Calculated properties

## barium niobium sulfide BaNbS3 [#194]
MACE-MPA-0 (machine-learned potential) results
atomic volume: 23.6 Å^3/atom

## PtNiGeSi [#31], (1 0 0) slab, 3.6 Å film
r2SCAN results
work function Φ: 4.97 eV

## BN, silicon substituting for boron (SiB) in a sheet, 6.25% Si
LDA results
calculated highest occupied to lowest unoccupied eigenvalue gap: 1.365 eV

## tin zinc selenide SnZnSe2 [#160], nanosheet, 1 layer
HSE06@PBE results
remark: doubtful
CBM depth below vacuum: 4.66 eV

## CaF2 [Fm-3m], neutral Ca vacancy, 24-atom cell
PBE results
total spin moment per cell: 2 μB
largest atomic spin magnetic moment: 0.179 μB

## bcc Fe, (1 1 1) slab, 12.1 Å film
PBEsol results
mean nearest-neighbour distance: 2.375 Å
film thickness t from the outermost nuclear positions: 11.10 Å
shortest interatomic distance: 2.329 Å

## cadmium zinc sulfide CdZnS2 [#160], (11-20) slab, 8.0 Å film
GLLB-SC results
calculated lowest direct band-gap energy E_dir: 3.532 eV

## RuAsP [#31], neutral missing arsenic atom (VAs), 24-atom cell
PBEsol results
average outward displacement of the defect's nearest neighbors: 0.152 Å
largest displacement of a host atom: 0.304 Å

## wurtzite ZnO [P63mc], (10-10) surface, 14.2 Å film
r2SCANh+D4 results
CBM depth below vacuum: 4.52 eV
lab value: electron affinity = 4.6 eV (single crystal, (10-10) face, sputtered and annealed, extrapolated to time zero after annealing, ARUPS)

## NaLaOSe [#160], (11-20) slab, 10.0 Å film
PBE results
ionization potential: 4.22 eV

## Mg-Al compound MgAl7 [#187]
PBE results
density of states within about 0.4 eV of the Fermi energy: 0.400 states/eV per atom
frequency of the highest optical mode at Γ in the computed cell: 319.2 cm-1
mixing energy relative to Mg and Al in the P63/mmc structure: 6.140 meV atom⁻¹

## SrSbBr [#43], (1 0 0) slab, 4.9 Å film
PBEsol results
remark: doubtful: the cells may differ in a second way, such as a distortion that only some of them made, so their differences needn't come from the stated change
calculated lowest direct band-gap energy E_dir: 0.455 eV

## hafnium zirconium chloride HfZrCl8 [#3]
PBE+D3(BJ) results
ΔEf: -1.96 eV per atom

## BaSr3Si8 [R32]
PBE results
polycrystalline transverse sound velocity: 2.997 km s⁻¹
θD^el: 343.8 K

## SnSi2CGe2 [Imm2], (100) surface, 5.8 Å film
PBE results
γ_surf: 1.02 J/m²

## molybdomenite (PbSeO3), (0 0 1) slab, 12.8 Å film
PBE results
CBM depth below vacuum: 2.55 eV

## molybdenum tungsten sulfide MoWS6 [#103]
r2SCAN+D3(BJ) results
remark: doubtful
harmonic mean of the directional hole effective masses: 1.410 m_e

## CdSe [Fm-3m], (110) surface, 4.0 Å film
PBEsol results
ionization potential: 5.16 eV
lab value: CdSe (wurtzite, P63mc): ionisation energy = 6.62 eV ((110) face, photothreshold)

## hcp Cd [P63/mmc], (0001) surface, 7.9 Å film
PBEsol+D3(BJ) results
work function Φ: 4.10 eV
lab value: Cd (P63/mmc): work function = 4 eV (photoelectric)

## InGa2AlSbAs3 [#8]
PBE results
atomic volume: 26.6 Å^3/atom

## LaYScAlO6 [R3]
vdW-DF-C09 results
ΔEf: -3.74 eV per atom

## La2RuFeSi2 [P-4m2], neutral La vacancy, 24-atom cell, from the pure elements
MACE-MPA-0 (machine-learned potential) results
defect formation energy: 2.69 eV

## Hf2TaNbV8 [R3m]
r2SCAN results
remark: doubtful
density of states within about 0.4 eV of the Fermi energy: 1.450 states/eV per atom

## indium nitride InN, neutral missing indium atom (VIn), 36-atom cell, N-rich
MACE-MPA-0 (machine-learned potential) results
defect formation energy: 4.47 eV

## RbAu [Pm-3m]
r2SCAN results
calculated widest band gap in the vicinity of the Fermi level: 0.534 eV
calculated highest occupied to lowest unoccupied eigenvalue gap: 0.534 eV

## MgCuAl2, (001) film, about 11 Å thick
PBEsol results
work function Φ: 4.24 eV

## LuScSi2O7 [#5], neutral lutetium self-interstitial (Lu_i), 33-atom cell, from the pure elements
SevenNet-l3i5 (machine-learned potential) results
defect formation energy: 3.70 eV

## Ti2Ag [I4/mmm], (110) surface, 16.1 Å film
LDA results
work function Φ: 4.12 eV

## HfZrS2Se2 [C2]
rSCAN results
remark: doubtful: it includes the strain energy of another functional's geometry
ΔEf: -1.36 eV per atom

## hexagonal GdH3O3
r2SCAN results
largest atomic spin magnetic moment: 6.763 μB

## W2S3Se [#156], phosphorus substituting for sulfur (PS) (site 1 of 3), 16.7% P
PBE+D3(BJ) results
length of lattice vector a: 3.183 Å
c lattice constant: 12.20 Å
average distance from the impurity site to the 3 nearest atoms: 2.423 Å
lattice volume change on a per-atom basis: -0.638 %

## lead hafnium titanium oxide Pb2HfTiO6 [#38]
MACE-MPA-0 (machine-learned potential) results
atomic volume: 14.0 Å^3/atom